Substitutional Zn complexed with substitutional Zn in Si (elemental silicon) (charge -1, spin 1/2, about C2h symmetry, nucleus: Si with 4 Si at 2.36 Å, 3.84 Å from the atom with the most spin, mean of 4 alike) was studied in r2SCAN on HSE06 geometries (remark: probably depends on the cell's size; the isotropic part lacks core polarization), where its isotropic hyperfine interaction with the ²⁹Si nucleus equals -5.04 MHz and its ²⁹Si dipolar hyperfine coupling T (A∥ = a_iso + 2T) equals -1.74 MHz.